BiSbSe₂Te (R3m) was studied in r2SCAN's bands fitted to HSE06's (with spin-orbit coupling), where its electronic band gap used (HSE06 hybrid functional, spin-orbit effects included) equals 0.09 eV.